[DFT-HSE06] CsTa3O8 [R-3m]: net magnetic moment = 0.0 μB per atom
[DFT-r2SCAN] Se3S [P3121, No. 152]: net magnetic moment = 0.0 μB per atom
[r2SCAN+U] Ba10Mg2Al2RuTa2W3O30 [Immm, No. 71]: net magnetic moment = 0.0 μB per atom
[r2SCAN+rVV10] HgS [I41/acd, No. 142]: net magnetic moment = 0.0 μB per atom
[DFT-r2SCAN] Tl2TeO6 [P321, No. 150]: net magnetic moment = 0.0 μB per atom
[r2SCAN+rVV10] TiTa3Te3I5 [R3m, No. 160]: net magnetic moment = 0.0 μB per atom
[DFT-r2SCAN] ScAsS [P-3m1, No. 164]: net magnetic moment = 0.0 μB per atom
[r2SCAN+U+rVV10] CrMoF6 [R-3, No. 148]: net magnetic moment = 0.0 μB per atom
[rev-vdW-DF2] AsCl5 [Pmmn, No. 59]: net magnetic moment = 0.0 μB per atom
[DFT-r2SCAN] HfVP [Pnma, No. 62]: net magnetic moment = 0.0 μB per atom
[DFT-r2SCAN] MnCoP8 [P-1, No. 2]: net magnetic moment = 0.0 μB per atom
[DFT-r2SCAN] LaNiAsO6 [P6322, No. 182]: net magnetic moment = 0.0 μB per atom